First-principles data

A Nb atom occupying a Hf lattice site next to H at an interstitial site (Nb_Hf–H_i) in monoclinic HfO2 [P21/c] (charge +1, spin 1/2, about C1 symmetry, nucleus: O with 1 H at 1.91 Å, 1 Nb at 2.05 Å and 2 Hf at 2.08 to 2.14 Å, 2.05 Å from the atom with the most spin) was studied in r2SCAN on HSE06 geometries (remark: in a test radical the isotropic part was over 25% off the all-electron value), where its ¹⁷O A_iso equals -1.54 MHz and its ¹⁷O anisotropic hfi parameter (A∥ − a)/2 equals -3.91 MHz. Within PBEsol on HSE06 geometries, a F atom occupying an O lattice site next to a N atom occupying an O lattice site (FO–NO) in baddeleyite (ZrO2) (charge +1, spin 1/2, on the O site with 3 Zr at a mean 2.09 Å and the O site with 3 Zr at a mean 2.09 Å, about C1 symmetry, nucleus: O with 3 Zr at 2.05 to 2.19 Å, 2.8 Å from the atom with the most spin) (remark: this charge is never the stable one) is found to have a ¹⁷O A_iso of -8.21 MHz, a ¹⁷O anisotropic hfi parameter (A∥ − a)/2 of -6.86 MHz, a ¹⁷O nuclear quadrupole coupling e²Qq/h of -0.73 MHz and a spin density integrated over the atom's Voronoi cell of 0.044 electrons. A Ga atom occupying a Hf lattice site next to a Ta atom occupying a Hf lattice site (GaHf–TaHf) in ordered Hf0.5Zr0.5O2 [Pc] (polar orthorhombic phase, Hf and Zr in alternate (001) planes, charge +1, spin 1/2, about C1 symmetry, nucleus: O with 1 Ga at 2.02 Å, 1 Zr at 2.35 Å and 1 Hf at 2.37 Å, with the most spin) was studied in DD-PBE0 on HSE06 geometries (remark: a lower, rearranged state exists), where its ¹⁷O A_iso equals -44.3 MHz, its ¹⁷O anisotropic hfi parameter (A∥ − a)/2 equals -118 MHz, its ¹⁷O nuclear quadrupole coupling e²Qq/h equals -12.5 MHz and its spin density integrated over the atom's Voronoi cell equals 0.785 electrons. Within HSE06 hybrid DFT, Li on Ga's site next to Zr on Ga's site in beta-Ga2O3 [C2/m] (charge +1, spin 1, on the Ga site with 4 O at a mean 1.84 Å and the Ga site with 6 O at a mean 2.00 Å, about C1 symmetry, nucleus: O with 2 Ga at 1.89 to 2.01 Å and 1 Li at 1.92 Å, 2.99 Å from the atom with the most spin) is found to have a ¹⁷O A_iso of -29.4 MHz, a ¹⁷O anisotropic hfi parameter (A∥ − a)/2 of -63.7 MHz, a ¹⁷O nuclear quadrupole coupling e²Qq/h of -12.7 MHz, an electric field gradient asymmetry parameter of 0.52, a spin density integrated over the atom's Voronoi cell of 0.838 electrons and a Ns↑ − Ns↓ in the atom's PAW sphere of 0.013 electrons. Ge on Si's site next to interstitial K in α-quartz SiO2 [P3221] (charge 0, spin 1/2, about C1 symmetry, nucleus: O with 1 Si at 1.59 Å and 1 Ge at 1.84 Å, 1.84 Å from the atom with the most spin) was studied in DD-PBE0 on HSE06 geometries (remark: this charge is never the stable one), where its ¹⁷O A_iso equals -142 MHz, its ¹⁷O anisotropic hfi parameter (A∥ − a)/2 equals -27.7 MHz, its ¹⁷O nuclear quadrupole coupling e²Qq/h equals -4.35 MHz and its spin density integrated over the atom's Voronoi cell equals 0.168 electrons. A Sc atom occupying an Y lattice site (ScY) in C-type Y2O3 (charge +1, spin 1/2, on the Y site with 6 O at a mean 2.28 Å, about C1 symmetry, nucleus: O with 1 Sc at 2.29 Å and 3 Y at 2.34 to 2.64 Å, with the most spin) was studied in r2SCAN on HSE06 geometries (remark: in a test radical the isotropic part was over 25% off the all-electron value), where its ¹⁷O A_iso equals -72.3 MHz and its ¹⁷O anisotropic hfi parameter (A∥ − a)/2 equals -93.9 MHz. Within HSE06 hybrid DFT, a Rh atom occupying an Al lattice site (RhAl) in alpha-Al2O3 (charge -2, spin 1, about C3 symmetry, nucleus: O with 3 Al at 1.78 to 1.91 Å and 1 Rh at 2.27 Å, 2.27 Å from the atom with the most spin, mean of 3 alike) is found to have a ¹⁷O A_iso of -31.7 MHz, a ¹⁷O anisotropic hfi parameter (A∥ − a)/2 of -5.52 MHz, a ¹⁷O nuclear quadrupole coupling e²Qq/h of 2.48 MHz, an electric field gradient asymmetry parameter of 0.65, a spin density integrated over the atom's Voronoi cell of 0.064 electrons and a Ns↑ − Ns↓ in the atom's PAW sphere of 0.007 electrons. Within r2SCAN on HSE06 geometries, an O atom occupying a N lattice site next to a Si atom occupying a B lattice site (ON–SiB) in h-BN [P63/mmc] (at the measured lattice, charge -1, spin 1/2, about C1 symmetry, nucleus: O with 2 B at 1.39 to 1.40 Å, part of the defect, 2.37 Å from the atom with the most spin) (remark: this charge is never the stable one; in a test radical the isotropic part was over 25% off the all-electron value) is found to have a ¹⁷O A_iso of -84.6 MHz and a ¹⁷O anisotropic hfi parameter (A∥ − a)/2 of -9.69 MHz. A Ni atom occupying a Mg lattice site (NiMg) in MgO (charge -1, spin 1/2, about D2h symmetry, nucleus: O with 5 Mg at 1.98 to 2.08 Å and 1 Ni at 2.26 Å, 2.26 Å from the atom with the most spin, mean of 2 alike) was studied in DD-PBE0 on HSE06 geometries, where its ¹⁷O A_iso equals -3.92 MHz, its ¹⁷O anisotropic hfi parameter (A∥ − a)/2 equals -1.80 MHz, its ¹⁷O nuclear quadrupole coupling e²Qq/h equals 0.00 MHz and its spin density integrated over the atom's Voronoi cell equals 0.002 electrons. Within DD-PBE0 on HSE06 geometries, Cd on Sn's site in rutile SnO2 [P42/mnm] (charge -1, spin 1/2, about C2h symmetry, nucleus: O with 2 Sn at 2.01 Å and 1 Cd at 2.16 Å, 3.05 Å from the atom with the most spin, mean of 2 alike) is found to have a ¹⁷O A_iso of -23.4 MHz, a ¹⁷O anisotropic hfi parameter (A∥ − a)/2 of -15.0 MHz, a ¹⁷O nuclear quadrupole coupling e²Qq/h of 6.87 MHz and a spin density integrated over the atom's Voronoi cell of 0.088 electrons. A Cr atom occupying a Ti lattice site (CrTi) in anatase TiO2 (charge 0, spin 1, about C2v symmetry, nucleus: O with 2 Ti at 1.90 to 1.96 Å and 1 Cr at 1.95 Å, 1.95 Å from the atom with the most spin, mean of 2 alike) was studied in HSE06 hybrid DFT, where its ¹⁷O A_iso equals 2.33 MHz, its ¹⁷O anisotropic hfi parameter (A∥ − a)/2 equals 1.69 MHz, its ¹⁷O nuclear quadrupole coupling e²Qq/h equals -2.56 MHz, its electric field gradient asymmetry parameter equals 0.38, its spin density integrated over the atom's Voronoi cell equals 0.025 electrons and its Ns↑ − Ns↓ in the atom's PAW sphere equals -0.001 electrons. Within r2SCAN on HSE06 geometries, an Al atom occupying a Ge lattice site next to a F atom occupying an O lattice site (AlGe–FO) in hexagonal GeO2 (charge -1, spin 1/2, about C1 symmetry, nucleus: O with 2 Ge at 1.72 to 1.79 Å, 1.79 Å from the atom with the most spin) (remark: this charge is never the stable one; in a test radical the isotropic part was over 25% off the all-electron value) is found to have a ¹⁷O A_iso of -96.5 MHz and a ¹⁷O anisotropic hfi parameter (A∥ − a)/2 of -9.92 MHz. A La atom occupying a Zr lattice site (LaZr) in tetragonal ZrSiO4 [I41/amd] (charge +1, spin 1, about C1 symmetry, nucleus: O with 1 Si at 1.66 Å and 2 Zr at 2.20 to 2.30 Å, 2.26 Å from the atom with the most spin) was studied in DD-PBE0 on HSE06 geometries (remark: the defect's images may have set the spin's place), where its ¹⁷O A_iso equals -27.1 MHz, its ¹⁷O anisotropic hfi parameter (A∥ − a)/2 equals -28.7 MHz and its spin density integrated over the atom's Voronoi cell equals 0.344 electrons. Within HSE06 hybrid DFT, a F atom occupying an O lattice site next to a Zr atom occupying a La lattice site (FO–ZrLa) in hexagonal La2O3 (charge -1, spin 1/2, on the O site with 6 La at a mean 2.73 Å, about C1 symmetry, nucleus: O with 4 La at 2.31 to 2.38 Å, 2.38 Å from the atom with the most spin) (remark: the cell is far too small for this state) is found to have a ¹⁷O A_iso of -2.21 MHz, a ¹⁷O anisotropic hfi parameter (A∥ − a)/2 of -3.75 MHz, a ¹⁷O nuclear quadrupole coupling e²Qq/h of 0.91 MHz, an electric field gradient asymmetry parameter of 0.64, a spin density integrated over the atom's Voronoi cell of 0.073 electrons and a Np↑ − Np↓ in the atom's PAW sphere of 0.014 electrons. Al on Si's site next to P on Si's site in Si2N2O [Cmc21] (charge -1, spin 1/2, about C1 symmetry, nucleus: O with 2 Si at 1.61 to 1.62 Å, 3.88 Å from the atom with the most spin) was studied in PBEsol on HSE06 geometries (remark: this charge is never the stable one), where its ¹⁷O A_iso equals -10.3 MHz, its ¹⁷O anisotropic hfi parameter (A∥ − a)/2 equals -0.76 MHz, its ¹⁷O nuclear quadrupole coupling e²Qq/h equals -4.93 MHz and its spin density integrated over the atom's Voronoi cell equals 0.009 electrons.